Calculated properties

At the DFT-r2SCAN level, In2Ni2La (C2/m) shows a maximum ρλ over the transport axes of 18.4 ×10⁻¹⁶ Ω m². At the r²SCAN+rVV10 level, YLa4Te5 (I4/m) shows a width of the photon-energy range with hyperbolic dispersion of 0.00 eV and an avg. Im ε_inter for λ from 800 to 2500 nm of 4.2.